Simulation summary

Within Boltzmann equation in the hybrid HSE06, with Sc's mass set to 69.7, GaScO<sub>3</sub> (C2/m) (temperature: 300, mass of: Sc, mass: 69.7) is found to have a share of the lattice thermal conductivity that is tunnelling between modes at 300 K by the Boltzmann equation in HSE06, with one element's mass changed of 1.22 %, a share of the heat-carrying phonons' scattering that is by four-phonon collisions at 300 K by the Boltzmann equation in HSE06, with one element's mass changed of 3.7 %, a free path beyond which half of the heat is carried at 300 K by the Boltzmann equation in HSE06, with one element's mass changed of 80.0 nm, a lattice thermal conductivity along a at 300 K by the Boltzmann equation in HSE06, with one element's mass changed of 15.19 W/(m K), a lattice thermal conductivity along b at 300 K by the Boltzmann equation in HSE06, with one element's mass changed of 31.75 W/(m K) and a lattice thermal conductivity along c at 300 K by the Boltzmann equation in HSE06, with one element's mass changed of 18.10 W/(m K).
BeMgS<sub>2</sub> (I-42d) (temperature: 300, grain: 20, mass of: S, mass: 127.6) was studied in Boltzmann equation in the hybrid HSE06, with S's mass set to 127.6, where its share of the lattice thermal conductivity that is tunnelling between modes at 300 K by the Boltzmann equation in HSE06, with one element's mass changed equals 0.75 %, its share of the heat-carrying phonons' scattering that is by four-phonon collisions at 300 K by the Boltzmann equation in HSE06, with one element's mass changed equals 7.6 %, its free path beyond which half of the heat is carried at 300 K by the Boltzmann equation in HSE06, with one element's mass changed equals 94.7 nm, its lattice thermal conductivity along a at 300 K by the Boltzmann equation in HSE06, with one element's mass changed equals 23.53 W/(m K), its lattice thermal conductivity along b at 300 K by the Boltzmann equation in HSE06, with one element's mass changed equals 23.53 W/(m K) and its lattice thermal conductivity along c at 300 K by the Boltzmann equation in HSE06, with one element's mass changed equals 19.33 W/(m K).
Lu3Au3Bi4 (I-43d) (temperature: 300, mass of: Lu, mass: 150.4) was studied in Boltzmann equation in the hybrid HSE06, with Lu's mass set to 150.4, where its share of the lattice thermal conductivity that is tunnelling between modes at 300 K by the Boltzmann equation in HSE06, with one element's mass changed equals 16.15 %, its share of the heat-carrying phonons' scattering that is by four-phonon collisions at 300 K by the Boltzmann equation in HSE06, with one element's mass changed equals 6.3 %, its free path beyond which half of the heat is carried at 300 K by the Boltzmann equation in HSE06, with one element's mass changed equals 29.0 nm, its lattice thermal conductivity along a at 300 K by the Boltzmann equation in HSE06, with one element's mass changed equals 0.89 W/(m K), its lattice thermal conductivity along b at 300 K by the Boltzmann equation in HSE06, with one element's mass changed equals 0.89 W/(m K) and its lattice thermal conductivity along c at 300 K by the Boltzmann equation in HSE06, with one element's mass changed equals 0.89 W/(m K).
Within Boltzmann equation in the hybrid HSE06, with Ag's mass set to 6.9, AgAlTe2 (I-42d) (temperature: 300, grain: 20, mass of: Ag, mass: 6.9) is found to have a share of the lattice thermal conductivity that is tunnelling between modes at 300 K by the Boltzmann equation in HSE06, with one element's mass changed of 2.16 %, a share of the heat-carrying phonons' scattering that is by four-phonon collisions at 300 K by the Boltzmann equation in HSE06, with one element's mass changed of 17.5 %, a free path beyond which half of the heat is carried at 300 K by the Boltzmann equation in HSE06, with one element's mass changed of 77.5 nm, a lattice thermal conductivity along a at 300 K by the Boltzmann equation in HSE06, with one element's mass changed of 4.97 W/(m K), a lattice thermal conductivity along b at 300 K by the Boltzmann equation in HSE06, with one element's mass changed of 4.97 W/(m K) and a lattice thermal conductivity along c at 300 K by the Boltzmann equation in HSE06, with one element's mass changed of 4.84 W/(m K).
InMg<sub>2</sub>AsN<sub>4</sub> (Pmn2<sub>1</sub>) (temperature: 300, grain: 20, mass of: As, mass: 121.8) was studied in Boltzmann equation in the hybrid HSE06, with As's mass set to 121.8, where its share of the lattice thermal conductivity that is tunnelling between modes at 300 K by the Boltzmann equation in HSE06, with one element's mass changed equals 0.32 %, its share of the heat-carrying phonons' scattering that is by four-phonon collisions at 300 K by the Boltzmann equation in HSE06, with one element's mass changed equals 2.4 %, its free path beyond which half of the heat is carried at 300 K by the Boltzmann equation in HSE06, with one element's mass changed equals 344.0 nm, its lattice thermal conductivity along a at 300 K by the Boltzmann equation in HSE06, with one element's mass changed equals 47.85 W/(m K), its lattice thermal conductivity along b at 300 K by the Boltzmann equation in HSE06, with one element's mass changed equals 31.69 W/(m K) and its lattice thermal conductivity along c at 300 K by the Boltzmann equation in HSE06, with one element's mass changed equals 44.46 W/(m K).
Within Boltzmann equation in the hybrid HSE06, with Sr's mass set to 16, SrB<sub>4</sub>O<sub>7</sub> (Pmn2<sub>1</sub>) (temperature: 300, grain: 20, mass of: Sr, mass: 16.0) is found to have a share of the lattice thermal conductivity that is tunnelling between modes at 300 K by the Boltzmann equation in HSE06, with one element's mass changed of 2.08 %, a share of the heat-carrying phonons' scattering that is by four-phonon collisions at 300 K by the Boltzmann equation in HSE06, with one element's mass changed of 4.7 %, a free path beyond which half of the heat is carried at 300 K by the Boltzmann equation in HSE06, with one element's mass changed of 61.1 nm, a lattice thermal conductivity along a at 300 K by the Boltzmann equation in HSE06, with one element's mass changed of 17.84 W/(m K), a lattice thermal conductivity along b at 300 K by the Boltzmann equation in HSE06, with one element's mass changed of 23.19 W/(m K) and a lattice thermal conductivity along c at 300 K by the Boltzmann equation in HSE06, with one element's mass changed of 24.98 W/(m K).
Within Boltzmann equation in the hybrid HSE06, with Hg's mass set to 107.9, CuHg2GaS4 (I-4) (temperature: 300, mass of: Hg, mass: 107.9) is found to have a share of the lattice thermal conductivity that is tunnelling between modes at 300 K by the Boltzmann equation in HSE06, with one element's mass changed of 5.67 %, a share of the heat-carrying phonons' scattering that is by four-phonon collisions at 300 K by the Boltzmann equation in HSE06, with one element's mass changed of 27.5 %, a free path beyond which half of the heat is carried at 300 K by the Boltzmann equation in HSE06, with one element's mass changed of 104.2 nm, a lattice thermal conductivity along a at 300 K by the Boltzmann equation in HSE06, with one element's mass changed of 2.14 W/(m K), a lattice thermal conductivity along b at 300 K by the Boltzmann equation in HSE06, with one element's mass changed of 2.14 W/(m K) and a lattice thermal conductivity along c at 300 K by the Boltzmann equation in HSE06, with one element's mass changed of 1.99 W/(m K).
Within Boltzmann equation in the hybrid HSE06, with V's mass set to 74.9, VMg<sub>2</sub>N<sub>3</sub> (Cmc2<sub>1</sub>) (temperature: 300, mass of: V, mass: 74.9) is found to have a share of the lattice thermal conductivity that is tunnelling between modes at 300 K by the Boltzmann equation in HSE06, with one element's mass changed of 0.97 %, a share of the heat-carrying phonons' scattering that is by four-phonon collisions at 300 K by the Boltzmann equation in HSE06, with one element's mass changed of 2.8 %, a free path beyond which half of the heat is carried at 300 K by the Boltzmann equation in HSE06, with one element's mass changed of 100.2 nm, a lattice thermal conductivity along a at 300 K by the Boltzmann equation in HSE06, with one element's mass changed of 30.05 W/(m K), a lattice thermal conductivity along b at 300 K by the Boltzmann equation in HSE06, with one element's mass changed of 33.90 W/(m K) and a lattice thermal conductivity along c at 300 K by the Boltzmann equation in HSE06, with one element's mass changed of 35.41 W/(m K).
Within Boltzmann equation in the hybrid HSE06, with S's mass set to 139, La<sub>2</sub>OS<sub>2</sub> (P2<sub>1</sub>/c) (temperature: 300, mass of: S, mass: 139.0) is found to have a share of the lattice thermal conductivity that is tunnelling between modes at 300 K by the Boltzmann equation in HSE06, with one element's mass changed of 8.99 %, a share of the heat-carrying phonons' scattering that is by four-phonon collisions at 300 K by the Boltzmann equation in HSE06, with one element's mass changed of 5.3 %, a free path beyond which half of the heat is carried at 300 K by the Boltzmann equation in HSE06, with one element's mass changed of 23.4 nm, a lattice thermal conductivity along a at 300 K by the Boltzmann equation in HSE06, with one element's mass changed of 2.00 W/(m K), a lattice thermal conductivity along b at 300 K by the Boltzmann equation in HSE06, with one element's mass changed of 2.54 W/(m K) and a lattice thermal conductivity along c at 300 K by the Boltzmann equation in HSE06, with one element's mass changed of 2.38 W/(m K).
Within Boltzmann equation in the hybrid HSE06, with Ra's mass set to 137.3, Cu<sub>2</sub>RaO<sub>2</sub> (I4<sub>1</sub>/amd) (temperature: 300, mass of: Ra, mass: 137.3) is found to have a share of the lattice thermal conductivity that is tunnelling between modes at 300 K by the Boltzmann equation in HSE06, with one element's mass changed of 10.72 %, a share of the heat-carrying phonons' scattering that is by four-phonon collisions at 300 K by the Boltzmann equation in HSE06, with one element's mass changed of 14.9 %, a free path beyond which half of the heat is carried at 300 K by the Boltzmann equation in HSE06, with one element's mass changed of 11.4 nm, a lattice thermal conductivity along a at 300 K by the Boltzmann equation in HSE06, with one element's mass changed of 3.48 W/(m K), a lattice thermal conductivity along b at 300 K by the Boltzmann equation in HSE06, with one element's mass changed of 3.48 W/(m K) and a lattice thermal conductivity along c at 300 K by the Boltzmann equation in HSE06, with one element's mass changed of 1.92 W/(m K).
Within Boltzmann equation in the hybrid HSE06, with Zn's mass set to 24.3, ilmenite-type ZnGeO3 (R-3) (temperature: 300, mass of: Zn, mass: 24.3) is found to have a share of the lattice thermal conductivity that is tunnelling between modes at 300 K by the Boltzmann equation in HSE06, with one element's mass changed of 4.24 %, a share of the heat-carrying phonons' scattering that is by four-phonon collisions at 300 K by the Boltzmann equation in HSE06, with one element's mass changed of 8.7 %, a free path beyond which half of the heat is carried at 300 K by the Boltzmann equation in HSE06, with one element's mass changed of 35.8 nm, a lattice thermal conductivity along a at 300 K by the Boltzmann equation in HSE06, with one element's mass changed of 13.47 W/(m K), a lattice thermal conductivity along b at 300 K by the Boltzmann equation in HSE06, with one element's mass changed of 13.47 W/(m K) and a lattice thermal conductivity along c at 300 K by the Boltzmann equation in HSE06, with one element's mass changed of 8.17 W/(m K).
Within Boltzmann equation in the hybrid HSE06, with Sr's mass set to 40.1, Sr2Sb2O7 (Imma) (temperature: 300, mass of: Sr, mass: 40.1) is found to have a share of the lattice thermal conductivity that is tunnelling between modes at 300 K by the Boltzmann equation in HSE06, with one element's mass changed of 10.71 %, a share of the heat-carrying phonons' scattering that is by four-phonon collisions at 300 K by the Boltzmann equation in HSE06, with one element's mass changed of 13.7 %, a free path beyond which half of the heat is carried at 300 K by the Boltzmann equation in HSE06, with one element's mass changed of 42.2 nm, a lattice thermal conductivity along a at 300 K by the Boltzmann equation in HSE06, with one element's mass changed of 5.38 W/(m K), a lattice thermal conductivity along b at 300 K by the Boltzmann equation in HSE06, with one element's mass changed of 5.95 W/(m K) and a lattice thermal conductivity along c at 300 K by the Boltzmann equation in HSE06, with one element's mass changed of 4.55 W/(m K).
InMg<sub>2</sub>CuS<sub>4</sub> (I-42m) (temperature: 300, mass of: Mg, mass: 65.4) was studied in Boltzmann equation in the hybrid HSE06, with Mg's mass set to 65.4, where its share of the lattice thermal conductivity that is tunnelling between modes at 300 K by the Boltzmann equation in HSE06, with one element's mass changed equals 2.14 %, its share of the heat-carrying phonons' scattering that is by four-phonon collisions at 300 K by the Boltzmann equation in HSE06, with one element's mass changed equals 17.7 %, its free path beyond which half of the heat is carried at 300 K by the Boltzmann equation in HSE06, with one element's mass changed equals 144.6 nm, its lattice thermal conductivity along a at 300 K by the Boltzmann equation in HSE06, with one element's mass changed equals 8.82 W/(m K), its lattice thermal conductivity along b at 300 K by the Boltzmann equation in HSE06, with one element's mass changed equals 8.82 W/(m K) and its lattice thermal conductivity along c at 300 K by the Boltzmann equation in HSE06, with one element's mass changed equals 8.53 W/(m K).